* the reaction HCOOH* + Br* → HCOO* + HBr* on Mo(321) precovered with 6.3 Br per nm², 1.11 nm² cell: rev-vdW-DF2 (remark: the layer rearranges into a higher form than its reference, and a lower one may exist) O-H distance in the transition state (breaking bond) 1.98 Å, H-Br distance in the transition state (forming bond) 1.47 Å, magnitude of the transition state's imaginary frequency (rigid slab) 337 cm-1, net Bader charge on the adsorbate in the transition state -1.44 e, zero-point correction to the forward barrier -0.13 eV
* the reaction CH3OH* → CH3O* + H* on Ir(111) precovered with 2.9 CH2CHCH2 per nm², 1.03 nm² cell: rev-vdW-DF2 O-H distance in the transition state (breaking bond) 1.42 Å, magnitude of the transition state's imaginary frequency (rigid slab) 967 cm-1, net Bader charge on the adsorbate in the transition state -0.24 e, zero-point correction to the forward barrier -0.18 eV
* H2O* dissociation to OH* + H* on Cl/Ru(0001) with 6.9 Cl atoms/nm², 1.02 nm² surface supercell: rev-vdW-DF2 O-H distance in the transition state (breaking bond) 1.50 Å, magnitude of the transition state's imaginary frequency (rigid slab) 1039 cm-1, net Bader charge on the adsorbate in the transition state -0.34 e, zero-point correction to the forward barrier -0.22 eV
* step HCOOH* → HCOO* + H* on hfac-precovered Rh(111) (1.3 hfac/nm²), 1.57 nm² cell, hfac: hexafluoroacetylacetonate: rev-vdW-DF2 O-H distance in the transition state (breaking bond) 1.40 Å, magnitude of the transition state's imaginary frequency (rigid slab) 874 cm-1, net Bader charge on the adsorbate in the transition state -0.23 e, zero-point correction to the forward barrier -0.20 eV
* elementary step CHOH* → HCO* + H* on D0₂₃-type ZrAl3(110) with Al termination: rev-vdW-DF2 O-H distance in the transition state (breaking bond) 1.23 Å, magnitude of the transition state's imaginary frequency (rigid slab) 1123 cm-1, net Bader charge on the adsorbate in the transition state -1.72 e, zero-point correction to the forward barrier -0.16 eV
* reaction OH* → H* + O* on Ru/Si-terminated CsCl-type RuSi(110) precovered with 10.3 O per nm², 0.97 nm² surface supercell: rev-vdW-DF2 (remark: the layer has a lower arrangement that the search missed; the surface itself rearranges; counts from the reactant's rearranged layer; may include a further rebuilding of the surface; the barrier may be too low, as DFT didn't follow the whole path) O-H distance in the transition state (breaking bond) 1.59 Å, magnitude of the transition state's imaginary frequency (rigid slab) 534 cm-1, net Bader charge on the adsorbate in the transition state -1.24 e, zero-point correction to the forward barrier -0.16 eV